Computed values

PdK2H4 (I4/mmm, no. 139), neutral vacant K site, 35-atom supercell / PBEsol / density of electronic states g(E) within roughly 0.4 eV on either side of the Fermi level 0.171 states/eV per atom
W2Ta(001) slab (Fmmm, no. 69), 20.3 Å thick layer / PBEsol / density of electronic states g(E) within roughly 0.2 eV on either side of the Fermi level 0.545 states/eV per atom
ThRhGa (P31m), neutral Th-on-Rh antisite (next to 3 Ga and 6 Th), 27-atom cell, from the pure elements / PBEsol / E_form 4.3 eV
ordered Sn0.5Ge0.5Se (Pmc2_1, no. 26), freestanding sheet, 3-layer stack / PBE / theoretical smallest valence-to-conduction band gap at the same k-point 0.651 eV
ordered InTe0.5Se0.5 (Pmn2_1, no. 31), neutral vacant In site (site 1 of 4), 32-atom simulation cell, with respect to the elemental phases / r2SCAN+D3(BJ) (remark: doubtful) / E_form 2.2 eV
Ga4Ag (Ccce, no. 68) / PBEsol (remark: doubtful) / lattice constant b 11.96 Å
Si4Ge3C (P-43m, no. 215), neutral Si-on-Ge antisite, 32-atom simulation cell, with respect to the elemental phases / PBE / E_form -0.1 eV
WNbCN(11-20) slab (P3m1, no. 156), 8.8 Å thick layer / BLYP / E_vac − E_F 3.7 eV
ThPd (Pnma), (001) surface, 5.8 Å film / r2SCAN+SOC (remark: doubtful: it includes the strain energy of another functional's geometry) / surface energy γ 1.5 J/m²
Ni3Cu3Sn2 (Pm) / PBEsol / enthalpy of formation -0.1 eV/atom
NbHf5C6 (P-3m1, no. 164), Ta substituting for Nb, sublattice concentration 1/4 / r²SCAN / density of electronic states g(E) within roughly 0.4 eV on either side of the Fermi level 0.183 states/eV per atom
ordered Al1.5Ga1.5As2Bi (Cm, no. 8) / r²SCAN / lattice parameter a 7.220 Å / lattice constant b 12.49 Å / c 7.219 Å